Simulation summary

r2SCAN+rVV10 predicts that the reaction O-H* + O-B(OH)2* → (O)2B(OH)* + H2O (condensation; following O-H* + BCl3 → O-BCl2* + HCl and then O-BCl2* + H2O → O-BCl(OH)* + HCl and then O-BCl(OH)* + H2O → O-B(OH)2* + HCl; the grafted B is bonded to one O of the surface) on α-Al2O3(0001) bearing 15.3 bridging OH per nm² (hydroxylated) (A_cell = 1.37 nm²) (remark: charges from the smooth valence density) has an AIM charge of the reacting B atom in the transition structure of 2.39 e.